Simulation summary

Crystal  System  Method  Remark  Result
rutile TiO2 with 1 S for O in 16 formula units  stress-free, space group Fmm2, the ideal rutile cell's axes a ≤ b  DFT-LDA  not checked against measurements; the rutile cell can't hold a distortion that may lower it; undoped rutile TiO2 comes out much too soft; includes local shifts around the defects  average polar displacement of Ti along a 0.009 Å; polar displacement parallel to b averaged over titanium sites 0.009 Å; polar displacement parallel to c averaged over titanium sites 0.000 Å
perovskite-type SrTiO3/SrHfO3 superlattice with (110) interfaces  2 then 2 cation planes, unstressed, s.g. Pc, a ≤ b in pseudocubic axes  r2SCAN+rVV10  not checked against measurements; omits the quantum motion that keeps real SrTiO3 non-polar  average polar displacement of Ti along a 0.006 Å; polar displacement parallel to b averaged over titanium sites 0.006 Å; polar displacement parallel to c averaged over titanium sites 0.144 Å
rutile TiO2 with 1 Lu for Ti and 1 Ta for Ti in 16 formula units  lowest arrangement found, stress-free, space group Cm, the ideal rutile cell's axes a ≤ b  DFT (PBEsol)  not checked against measurements; the rutile cell can't hold a distortion that may lower it; functionals disagree on how polar it is; undoped rutile TiO2 comes out much too soft; includes local shifts around the defects  average polar displacement of Ti along a 0.007 Å; polar displacement parallel to b averaged over titanium sites 0.007 Å; polar displacement parallel to c averaged over titanium sites 0.066 Å; ionic dipole moment per unit volume from formal charges 12.0 μC/cm2
perovskite SrTiO3 with 4 Bi for Sr and 4 Sc for Ti in 8 formula units  one quasi-random cell, stress-free, space group Cc, pseudocubic axes a ≤ b ≤ c  DFT (PBEsol)  not checked against measurements; omits the quantum motion that keeps real SrTiO3 non-polar; includes local shifts around the defects  average polar displacement of Ti along a 0.025 Å; polar displacement parallel to b averaged over titanium sites 0.154 Å; polar displacement parallel to c averaged over titanium sites 0.154 Å